Computed values

Calculations on monoclinic Se5 Ta3 Te1 in Cm, no. 8 with rVV10 yield a ΔE_f of -0.7 eV/atom. Calculations on Ag substituting for Au in LaAu2Ge2 in I4/mmm (1 in 10) with DFT (r2SCAN) yield an a-axis lattice constant of 4.454 Å, a unit-cell edge length c of 10.54 Å, an average of the 4 shortest interatomic distances from the doping site of 2.663 Å and a relative change in volume per atom of -0.055 %. Calculations on orthorhombic Al2 O5 Zr1 in Cmcm, no. 63 with B1WC yield a computed energy gap of 6.4 eV. With hybrid DFT (HSE06), we obtain for TiHg in P4/mmm (remark: doubtful) a magnetization M of 0.6 μB/atom.